Crystal  Case  Functional  Remark  Result
otherwise H-covered 4H-SiC(000-1) with bilayer steps  reaction SiCl2(g) + CH3* → CH2(SiHCl2)* (insertion in a surface bond) at a surface Si atom at a step's edge, a neighbouring Si bears H, 2.62 nm² cell  HSE06-D3(BJ)//r2SCAN+rVV10  not checked against measurements  adsorption energy before reaction (negative if bound) -0.90 eV; reaction energy (from the separated reactants to the product) -2.02 eV
C15b AuBe5  geometry optimized at the r²SCAN level  HSE06 + Boltzmann transport with a constant mean free path  the same calculation in r2SCAN missed its lab check  ordinary weak-field Hall coefficient at 295 K (negative if electron-like) -1.43 ×10⁻¹⁰ m³/C
short-circuited Rh/BaTiO3/Rh heterostructure (tetragonal P4mm film, all layers (001)-oriented)  17 cation planes thick, ending in TiO2, fcc Rh strained to fit the film, abrupt single-domain model, planes counted from the interface that the polarization points away from  r2SCAN+rVV10  not checked against measurements  density of states at the Fermi level in cation plane 1 0.14 per eV per cation; density of states at the Fermi level in cation plane 2 0.0064 per eV per cation; density of states at the Fermi level in cation plane 3 0.011 per eV per cation; density of states at the Fermi level in cation plane 4 0.00019 per eV per cation; density of states at the Fermi level in cation plane 5 0.0014 per eV per cation; density of states at the Fermi level in cation plane 6 2.6e-05 per eV per cation
AlI3 adsorbed on IrAl(110) exposing both Al and Ir atoms  -  detailed balance with unit sticking on r2SCAN+rVV10//rev-vdW-DF2  the same calculation in rev-vdW-DF2 missed its lab check on binding energies  log10 of the desorption rate constant in s⁻¹ (200 °C) -20.2; log10 of the desorption rate constant in s⁻¹ (300 °C) -13.7; log10 of the desorption rate constant in s⁻¹ (400 °C) -9.2
the gas-phase dissociation RhCp(CO)⁻ → Rh(CO) + Cp⁻  -  ωB97M-V//ωB97X-D3(BJ)  not checked against measurements; unsure, as CCSD(T) disagrees  dissociation energy at 0 K 2.50 eV
hydroxyl-terminated α-Al2O3(0001) (bridging OH, 15.3 nm⁻²)  ordered monolayer of the aminosilane C12H29NSi (O-H* + R-SiMe2(NMe2) → O-SiMe2R* + HNMe2, R = octyl), coverage 2.04 molecules nm⁻², 2 per surface cell  rev-vdW-DF2  not checked against measurements  reaction energy per molecule (from the uncoated surface and the gas, negative if favourable) -0.76 eV; reaction energy per area (from the uncoated surface and the gas, negative if favourable) -1.6 eV/nm²
wurtzite GaN with Zn on 8.33% of the cation sites and Ta on 4.17% of the cation sites  stress-free, one quasi-random Ga42Zn4Ta2N48 cell, lowest unconstrained path found for polarization reversal in 48 formula units  HSE06 on r2SCAN+rVV10 geometries  not checked against measurements  switching barrier 104.6 meV per formula unit
gas-phase dissociative ionization e⁻ + AgCl(CNMe) → AgCl + CNMe⁺ + 2 e⁻  CNMe: methyl isocyanide  ωB97M-V//ωB97X-D3(BJ)  not checked against measurements  thermochemical threshold energy at 0 K 12.97 eV